Calculated properties

| Formula | Space group | Case | Theory | Remark | ⟨d<sub>NN</sub>⟩ (dopant site, 11-fold coordination) [Å] |
|---|---|---|---|---|---|
| Al<sub>8</sub>Mo<sub>3</sub> | C2/m, monoclinic | point defect Au<sub>Mo</sub> (11-fold site), Au doping level: 16.7% | r²SCAN | doubtful: the result may have an error that comes from the set-up or the analysis | 2.799 |